[B2GP-PLYP-D3(BJ)//ωB97X-D3(BJ)] unimolecular decomposition of TiF(NH2)(g) to Ti(NH2)(g) and F(g) (remark: not checked against measurements): bond dissociation energy at 0 K = 6.52 eV
[r²SCAN+rVV10] TiN(100) (clean surface), reaction Ru(EtCp)2 → C14H17Ru* + H* (by C-H scission, on the surface's metal atoms; Ru(EtCp)2 = bis(ethylcyclopentadienyl)ruthenium) at a full inhibitor layer of butyltrihydroxysilane (bound by Si(nBu)(OH)3 → SiC4H11O3* + ½ H2; 5.6 per nm²), 1.78 nm² cell (remark: not checked against measurements; a surface atom is drawn up, over an unknown barrier; from a constrained structure, not a true saddle; its electronic state is in doubt): Ea from the adsorbed state = 8.97 eV
[ωB97M(2)//PBE0-D3(BJ)] the gas-phase reaction SEt2 → SEt + Et (remark: not checked against measurements): bond dissociation enthalpy (BDE) at 298 K = 306.5 kJ mol⁻¹
[ωB97M-V//ωB97X-D3(BJ)] gaseous MoCl2I⁻, anion of: dichloroiodomolybdenum: 2S+1 (ground state) = 5
[RPBE//rev-vdW-DF2] dissociation of adsorbed CH3CH2OH into adsorbed CH3CH2O and H on Ru(0001) with 1.3 preadsorbed ethylbenzene molecules per nm², 1.59 nm² cell, PhEt: ethylbenzene (remark: the clean surface's cell may differ in width): transition-state energy relative to that on the clean surface, both referenced to the gas phase = 0.22 eV
[r2SCAN meta-GGA] nitrogen at the coincidence-lattice interface of copper (111) with the (0001) face of β-phase Si3N4, one solute atom per 0.50 nm², matched at 9:1 surface cells, rotated by 0°, Si3N4 strained by -0.3% and -0.3% (remark: not checked against measurements; an idealized interface, with no sites tried inside the Si3N4; may not be fully relaxed; the conductor would break within itself first; the fracture surfaces are metastable): energy to move a solute from an interstitial site in bulk Cu to the Cu fracture surface (negative if bound) = -1.33 eV
[ωB97X-D3(BJ)] gas-phase ligand-exchange reaction SiCl(CH3)3 + Zn(C2H5)2 → SiCl(CH2CH3)(CH3)2 + Zn(C2H5)(CH3): Si-C distance (new bond, first product) = 1.87 Å, Si–C Mayer bond order in the first product (new bond) = 1.09, Hirshfeld partial charge on the Si atom of the first product = 0.39 e, d(Zn–C) of the new bond in the second product = 1.94 Å, Mayer bond order of the new Zn-C bond in the second product = 1.01, Hirshfeld charge of the zinc atom in the second product = 0.48 e
[r2SCAN meta-GGA] copper (Cu) (#225), Cr_Cu at the (111) CTB: μ(Cr) at the nearest site to the fault plane = 3.41 μB, magnetic moment of Cr far from the fault = 3.39 μB
[RPBE//rev-vdW-DF2] AlClI3/NiAl(110) with mixed Al/Ni termination (remark: the same calculation in rev-vdW-DF2 missed its lab check; an adsorbate has partly split): formation energy ΔEf with respect to solid aluminum and gaseous HCl, HI and H2 = -4.41 eV
[ωB97X-D3(BJ)] gaseous ZnFI⁺, doublet, cation of: fluoroiodozinc: ZPE = 0.069 eV
[HSE06-D3(BJ)//r²SCAN+rVV10] clean Si(001)-2×1, with its top two layers of Ge, reaction SiH4(g) → SiH3* + H* (dissociative adsorption) at the two atoms of one dimer (bare Ge and bare Ge), 2.36 nm² cell (remark: r2SCAN+rVV10 missed its lab check on barriers): activation barrier from the adsorbed state = 0.70 eV, ΔETS with reactants at infinite separation as reference = 0.27 eV, energy barrier of the reverse step = 1.87 eV, ΔE‡_overall, largest rise from any state to a subsequent one = 0.70 eV
[DFT (PBEsol)] L21 Rh2CuSn, r2SCAN structure: ρ₀λ product (constant mean free path approximation) = 13.6 ×10⁻¹⁶ Ω m²
[transition-state theory on HSE06-D3(BJ)//r²SCAN+rVV10] a-HfO2 slab with 6.7 surface OH per nm², reaction C6H9* + H* → BuCCH at a full inhibitor layer of 1-hexyne (bound by BuCCH + OH* → C6H9* + H2O; 5.0 per nm²), 1.19 nm² cell (remark: r2SCAN+rVV10 missed its lab check on layers' densities and losses; one patch of a glass that a learned potential made; the reference surface relaxed to a lower form): Arrhenius activation energy in the forward direction at 250 °C = 0.69 eV, common logarithm of the forward-reaction rate coefficient in s⁻¹ at 250 °C = 6.9, log10 of the reverse rate constant in s⁻¹ at 250 °C = 6.0, log10 k in s⁻¹ for the product desorption step at 250 °C = 12.8
[r²SCAN with semicore states] amorphous In-Ga-Zn oxide (In:Ga:Zn = 1:2:1), O atom (bonded to 2 In and 2 Ga at 1.84 to 2.28 Å), defect-free, quenched sample 1 (remark: such values missed their lab check; a learned potential made the glass): C_Q(¹⁷O) = -1.87 MHz
[B2GP-PLYP-D3(BJ)//ωB97X-D3(BJ)] neutral loss of OH on electron ionization of gaseous SiH(OH) (products: SiH⁺ + OH + 2 e⁻) (remark: not checked against measurements): Eth (thermochemical, 0 K) = 12.94 eV
[ωB97M-V//ωB97X-D3(BJ)] FeI(CO)⁻ + I dissociation channel of electron attachment to an isolated FeI2(CO) molecule (remark: not checked against measurements; spin-contaminated): Eth (thermochemical, 0 K) = 0.77 eV
[transition-state theory on rev-vdW-DF2//r²SCAN+rVV10 (no better than guessing on published processes)] bare W(110) versus methylated amorphous SiO2 (a model of SiOCH), with 2.8 Si-CH3 and 1.4 OH per nm², initial uptake of bis(ethylcyclopentadienyl)ruthenium after the inhibitor aniline (100 Pa; a full layer wherever it stays), precursor at 10 Pa (remark: this method missed its lab check on sticking probabilities; first steps on ideal surfaces, not a film's selectivity; one patch of a glass that a learned potential made; the slab may have a lower form; this approach missed its lab check on selectivity; uptake on SiOCH is rough; uptake on W(110) may be too high): log10 of the uptake rate ratio of W(110) to SiOCH at 250 °C = 17.2, log10 of the uptake rate ratio of W(110) to SiOCH at 350 °C = 13.7
[r²SCAN+rVV10] F-terminated Si(111) with one F per top-layer Si atom, etch step (*Si)3SiF + ClF(g) → (*Si)2SiF2 + *SiCl (ClF breaking the Si-Si back bond), 1.15 nm² cell (remark: a ligand bridges two atoms, which the equation doesn't show; other bonds change too): zero-point correction to ΔEr, infinitely separated reactants to product = 0.04 eV
[r²SCAN+rVV10] bare W(110) surface, inhibitor layer of 3-hexyne (bound by hexyne → C6H9* + ½ H2), 1.48 nm² cell (remark: this method missed its lab check on layers' densities and losses): areal density at saturation (limit: no sites left, or further molecules bound more than 2.0 eV less strongly than the first) = 3.4 molecules per nm²
[ωB97M-V//ωB97X-D3(BJ)] gas-phase dissociative ionization e⁻ + Ir(OMe)3 → Ir(OMe)2⁺ + OCH3 + 2 e⁻ (remark: not checked against measurements): Eth (thermochemical, 0 K) = 10.14 eV
[r²SCAN ΔSCF on r²SCAN+rVV10 geometries] bare RuAl(110), F atom (bonded to Ta, and to Ru of the surface; one of 2 alike) of intact adsorbed TaF5, coverage 1.00 per nm² (remark: not checked against measurements): ΔEB(F 1s) vs. TaF5(g) (F bound to Ta, 1.88 Å from its heavy neighbor) after adding the work function Φ of the adsorbate-free surface = -3.47 eV, initial-state part of the F 1s shift (relative to F bonded to Ta in gaseous TaF5, 1.88 Å from its heavy neighbour, after adding the adsorbate-free surface's work function) = -0.27 eV, final-state (screening) part of the F 1s shift (relative to F bonded to Ta in gaseous TaF5, 1.88 Å from its heavy neighbour, after adding the adsorbate-free surface's work function) = -3.20 eV
[r²SCAN+rVV10] chlorinated (0001) surface of α-Al2O3 bearing 5.1 terminal chlorine atoms and 5.1 bridging OH groups per square nanometer, etch step *AlCl + *O + HF(g) + H2O(g) → *AlCl-F + *O-H + H2O(g) (HF splitting its H-F bond over AlCl and O, with H2O as the proton's relay), 1.37 nm² cell (remark: the saddle covers only a later part of the step): Al-F distance at the transition state (a bond that the reaction forms) = 1.79 Å, O-H distance at the transition state (a bond that the reaction forms, shorter of two) = 0.98 Å, O-H distance at the transition state (a bond that the reaction forms, longer of two) = 1.98 Å, scissile F–H bond length in the transition structure = 3.06 Å, scissile O–H bond length in the transition structure = 1.00 Å, lower bound on the magnitude of the TS imaginary frequency = 391 cm-1
[RPBE//rev-vdW-DF2] adsorbed MoO2Br2 on tetragonal MoSi2(112) (Si termination, 12.1 O/nm² preadsorbed), 1.24 nm² cell (remark: the same calculation in rev-vdW-DF2 missed its lab check on clean surfaces; the surface itself rearranges; the layer rearranges into a higher form than its reference, and a lower one may exist; it may split as it lands; the layer has a lower arrangement that the search missed; may include a further rebuilding of the surface): E_ads (negative if bound) = -0.66 eV
[r²SCAN+rVV10] clean (001)-oriented C54 TiSi2 surface, C atom (in C3H9Si; bonded to 3 H and Si, and to Ti of the surface) of reacted SiMe3Cl (split into C3H9Si (on Si and Ti) and Cl (on Ti)), coverage 0.64 per nm² (remark: the thin slab distorts; the surface is metastable, as it has a lower form; other products may be lower): shortest C–H bond length = 1.09 Å, largest bond length d(C–H) = 1.10 Å, C-Si bond distance = 1.90 Å, bond length between adsorbate C and surface Ti = 2.65 Å, Δz above the uppermost heavy atom of the adsorbate-free surface = 2.6 Å
[CCSD(T)//ωB97X-D3(BJ)] the gas-phase dissociative ionization e⁻ + GaH3(OH2) → GaH3 + H2O⁺ + 2 e⁻ (remark: not checked against measurements): Eth (thermochemical, 0 K) = 13.00 eV
[ωB97M-V/SMD//B3LYP-D4] wet-chemical oxidation of the germanium–silicon bond in Ge(GeH3)2(OH)–SiH3 (SiGe cluster model) by aqueous peracetic acid, 3 further explicit waters, etchant at 1 mol/L, multistep oxidation (remark: this method missed its lab check): reactant complex (RC) electronic energy relative to infinitely separated reactants = -44.5 kJ mol⁻¹, electronic energy of the intermediate relative to the separated reactants (with the bond whole) = -8.4 kJ/mol, electronic energy of the second transition state relative to the separated reactants (Ge-O forms, Ge-Si breaks and O-O breaks) = 8.4 kJ/mol, electronic energy of the post-reaction complex with respect to the separated reactants = -499.9 kJ mol⁻¹
[scalar-relativistic r²SCAN] an isolated pair of neutral Ti and Rh atoms, lowest electronic state found, relative to the separate atoms (remark: not checked against measurements): pair interaction energy at an interatomic distance of 0.6 Å = 951.6 eV, pair interaction energy at an interatomic distance of 0.7 Å = 531.0 eV, pair interaction energy at an interatomic distance of 0.8 Å = 298.5 eV
[HSE06-D3(BJ)//r²SCAN+rVV10] amorphous TiO2 with 4.1 OH per nm², reaction O-[C5H13O2Si]* + MoCl5 → O-MoCl4* + [C5H13O2Si]Cl at a full inhibitor layer of trimethoxy(propyl)silane (bound by Si(nPr)(OMe)3 + H* → SiC5H13O2* + CH4O; 2.0 per nm²), 1.46 nm² cell (remark: not checked against measurements; one patch of a glass that a learned potential made): final-state energy with products adsorbed, relative to reactants at infinite separation = -1.46 eV, ΔEr for non-interacting reactants going to non-interacting products = -0.65 eV
[LC-ωPBE-D3(BJ)/SMD//B3LYP-D4] the aqueous cleavage of the Si-C bond of Si(CH2SiH3)(OH)2-CH2SiH3 (a cluster model of SiC or SiCO) by HF2⁻, 3 further explicit waters, etchant at 1 mol/L, an alternative to the lowest path found, dissociative path (remark: this method missed its lab check; rough, as a constrained structure stands in for a saddle): Gibbs energy of activation at 25 °C taken as the largest increase from the reactants or any preceding minimum = 165.2 kJ mol⁻¹
[r2SCAN meta-GGA] a-InGaZnO4 at a low density of 5.24 g/cm³, In atom (neighbours O at 2.08, 2.09, 2.13, 2.24, 2.38 and 2.64 Å; nearest metal Zn at 2.85 Å; 5.76 Å from the defect) at an O vacancy holding one H (charge 0; as H on metal; the missing O was bonded to 1 In, 1 Ga and 1 Zn; nearest metals Ga at 1.9 Å, Zn at 2.3 Å, In at 2.3 Å, Zn at 2.7 Å and In at 3.2 Å) (remark: not checked against measurements; a learned potential made the glass; it may ionize in a larger cell; this method's Ga and In couplings were 30 to 70% too small in two measured radicals; the isotropic part lacks core polarization; this form is never the stable one in HSE06): ¹¹⁵In Fermi contact hyperfine coupling = 72.1 MHz, smallest-magnitude eigenvalue of the In-115 hyperfine matrix = 71.4 MHz, A_mid(¹¹⁵In) (hyperfine principal value of intermediate magnitude) = 71.6 MHz, ¹¹⁵In hyperfine coupling tensor principal component (largest in magnitude) = 73.2 MHz
[DFT (PBEsol)] otherwise H-covered 3C-SiC(001)-2×1, band of the C-C stretch of CH bonded to C and Si (one mode per cell) at the reacting site after the step C2H2(g) → C2H2* (at the two atoms of one dimer (bare Si and bare Si)), 1.5 nm² cell (remark: not checked against measurements; the product may have lower forms): infrared band strength per cell for out-of-plane polarisation = 0.2 km/mol
[PBE0-D3(BJ)/SMD//B3LYP-D4] wet-etch step in which H3PO4 in water breaks the Si-O bond of the SiO2 cluster model Si(OH)3-OSiH3, 3 further explicit waters, etchant at 1 mol/L, associative path (remark: this method missed its lab check; in ωB97M-V/SMD it lies below a neighboring minimum, so is no barrier from that side): Gibbs energy ΔG of transition state 2 (transfer of hydrogen) relative to the infinitely separated reactants at 25 °C = 62.0 kJ mol⁻¹, ΔG(separated reactants → Si-O cleavage TS3) at 25 °C = 68.0 kJ mol⁻¹